DFT results

r²SCAN+rVV10 run on PdSiB₂O₆ (I4̄2d) finished: theoretical density = 3.92 g/cm³, energy relative to competing phases = 72 meV/atom, atomization energy per atom = 6.16 eV per atom
r2SCAN run on Zr19Te20 (P63/mmc) finished: theoretical density = 7.36 g/cm³, energy relative to competing phases = 17 meV/atom, atomization energy per atom = 4.97 eV per atom, electronic density of states at the Fermi level N(EF) = 0.24 per eV per atom